Q: What does HSE give for Si_i in GaAl7N8 (Cm) (ordered alloy)?
A: The d_NN(Si–N) at q = +4 is 1.72 Å, the d_NN(Si–N) at q = +2 is 1.78 Å, the d_NN(Si–N) at q = 0 is 1.78 Å, the d_NN(Si–N) at q = -1 is 1.70 Å and the d_NN(Si–N) at q = -2 is 1.78 Å.

Q: What does DD-RSH-CAM give for interstitial Si in InAl7N8 (Cm) (an ordered alloy) (remark: the guest may have taken a host atom's site)?
A: The d_NN(Si–N) at q = +4 is 1.74 Å.